Simulation summary

[r2SCAN meta-GGA] AlInTeO₆ in P312, trigonal: conduction-band effective mass = 0.26 m0
[DFT (PBEsol)] PaP in Fm3̄m, cubic: phonon-limited resistivity along the most conductive direction at room temperature = 8.34 μΩ·cm, electrical resistivity anisotropy ratio (max/min) = 1.00, resistivity due to phonon scattering at 77 K, calculated with Ziman's formula = 1.40 μΩ·cm, phonon-limited TCR at room temperature = 0.37 % per K, Drude relaxation time at room temperature = 55.3 fs, Drude plasma frequency ωp from PBEsol = 3.26 eV
[DFT (PBEsol)] elpasolite LaLiCs₂Cl₆ in Fm3̄m, cubic: V/N = 30 Å³/atom
[HSE06 hybrid DFT] AuLi₃Te₂ in Ibam, orthorhombic: computed minimum vertical gap between the valence and conduction bands = 2.80 eV, density ρ = 5.34 g/cm3, energy relative to competing phases = 23 meV per atom
[r2SCAN meta-GGA] MgNiSb in Pnma: photon-energy span of the hyperbolic band = 0.00 eV, C* value in CIELAB colour space = 10, CIE L* = 66, CIELAB a* = 3, CIE b* = -9, plasma energy (minimum over polarisation directions) = 3.57 eV
[r2SCAN meta-GGA] LuInGa2O6 in P-1: density ρ = 6.89 g/cm3, energy relative to competing phases = 41 meV per atom, E_coh = 5.40 eV per atom
[HSE06 hybrid DFT] Ag₂BaTe₂ in Pnma, orthorhombic: computed bandgap energy = 1.5 eV
[r²SCAN+rVV10 with independent particles and r²SCAN+rVV10's gap] orthorhombic GeSe: ion-clamped dielectric constant within the independent-particle approximation (IPA) = 13.45, spread in the absorption edge across light polarizations = 0.34 eV